[DFT-HSE06] Ba₄Sn₃O₁₀ (I4/mmm, No. 139), native Sn interstitial: ε(4+/2+) − Ev = 1.87 eV, Ec − ε(4+/2+) = 1.26 eV, ε(2+/1+) − Ev = 3.06 eV, Ec − ε(2+/1+) = 0.06 eV, ε(1+/0) − Ev = 3.11 eV, Ec − ε(1+/0) = 0.01 eV